{"compound": "rhombohedral RbBrF₂", "space_group": "R-3m", "method": "HISS", "electron band mass [m0]": 0.89}